First-principles data

1. interstitial H near the interface of amorphous HfO2 on amorphous SiO2, 5.5 Å into the amorphous HfO2 from interface 2, bonded to 1 O at charge +2, bonded to 3 Hf at charge -1, Fermi level at the VBM of amorphous HfO2, against H2 molecules: r2SCAN (remark: one site in one model; not checked against measurements) formation energy (charge +1) -2.73 eV, formation energy (charge -1) 3.58 eV
2. reaction MoH2(EtCp)2(g) + 14 O2(g) → Mo(s) + 14 CO2(g) + 10 H2(g): ωB97M(2) with measured sublimation enthalpies (remark: the same calculation in ωB97M-V missed its lab check) reaction enthalpy at 298 K -57.28 eV
3. surface reaction MoCl5(ads) + SiI3(ads) → MoCl4(ads) + SiClI3(ads) on Si-terminated tetragonal MoSi2(112): harmonic transition-state theory on rev-vdW-DF2 (remark: this method missed its lab check on barriers; an adsorbate has partly split; close to its periodic image, so may depend on the cell's size; a much lower path may exist; only an estimate, as no saddle converged; further bonds break past the saddle) log10 of the backward rate constant in s⁻¹ (300 °C, per site at unit coverages) -1.6
4. the reaction CH3CHCH2* → CH3CCH2* + H* on Co(0001): r2SCAN+rVV10//rev-vdW-DF2 (remark: not checked against measurements) reaction energy (each species adsorbed separately) 0.22 eV
5. amorphous In-Ga-Zn oxide (In:Ga:Zn = 1:3:2), 15 O atoms (those within 4 Å of the defect) at an O vacancy holding one H (charge -1; as H on metal; the missing O was bonded to 3 Ga; nearest metals Ga at 1.6 Å, Ga at 1.8 Å, Ga at 2.1 Å, Ga at 3.4 Å and Ga at 3.6 Å): r2SCAN (remark: not checked against measurements; a learned potential made the glass; metals trap two of the electrons, and in HSE06 such forms are almost never as stable as charge +1; without the cell's charged background, about 0.2 eV higher per unit of positive charge) mean initial-state O 1s binding-energy shift (relative to the same atoms without the defect) -0.14 eV
6. sinoite (Si2ON2), palladium interstitial defect: r2SCAN with HSE06 band edges (remark: a lower state may be missing; less sure for a partly filled d or f shell; an unsure finite-size correction; the host's gap may be too narrow) transition level above valence band (+2/+1) 0.68 eV, transition level below conduction band (+2/+1) 5.93 eV
7. clean W(110), Si atom (in SiH; bonded to H, and to 4 W of the surface) of reacted SiH2I2 (split into SiH2 (on W) and 2 × I (on W)), surface coverage 0.88 nm⁻²: r2SCAN on r2SCAN+rVV10 geometries (remark: other products may be lower) Bader charge of Si (ground state) 0.76 e, Bader charge of Si (with the core hole, counting its charge) -0.11 e, adsorbate's gain of Bader electrons with the core hole (which overstates the charge transfer) 1.54
8. hexagonal La2O3 (space group No. 164), tin dopant on a lanthanum site, charge -1, atom: Sn with 4 O at 2.19 to 2.30 Å, part of the defect: HSE06 ΔSCF on r2SCAN geometries (remark: such values missed their lab check, which had only other elements) core-level Sn 3d binding-energy shift (relative to Sn on La's site at charge +1) -0.82 eV